Calculations on Li₆Cl₅I (Cmmm, #65) with DFT (PBE) yield a mean electron mass of 0.43 m_e. Calculations on ZnTlScO₄ (R3m, #160) with DFT (PBE) yield an elastic constant C13 of 83.91 GPa, an elastic constant C33 of 190.5 GPa, an elastic constant C44 of 42.09 GPa, a Poisson's ratio (Hill average) of 0.351, a longitudinal speed of sound in a polycrystal of 5.335 km/s and a transverse speed of sound in a polycrystal of 2.554 km/s. With DFT (PBEsol), we obtain for Cs4ZnHgCl8 (Pm) (remark: doubtful) a hole mass (harmonic mean over directions) of 1.273 m_e. Calculations on B1 aluminium antimonide with PBE+D3(BJ) yield a density of states within about 0.2 eV of the Fermi level of 0.557 states/eV per atom, a mean Fermi velocity of 8.888 10⁵ m/s and an energy relative to the zinc blende structure of 134.3 meV/atom. With SevenNet-l3i5 (machine-learned potential), we obtain for MoSiC₂ (P6₃mc, #186) (+2% biaxial strain in the (0001) plane) an energy relative to the unstrained cell of 11.90 meV/atom and a mean in-plane stress, positive in tension of 8.021 GPa. With DFT (r2SCAN), we obtain for lithium bromide (LiBr) (Fm3̄m, #225) (on the lattice of LiCl) a mean electron mass of 0.33 m_e. Calculations on β1-NiZn (+3% biaxial strain in the (001) plane, other dimensions held) with WC yield a density of states within about 0.2 eV of the Fermi level of 0.342 states/eV per atom and a mean Fermi velocity of 6.709 10⁵ m/s. With DFT (LDA), we obtain for HfSi₃O₈ (P3m1, #156) an energy of formation of -3.18 eV/atom.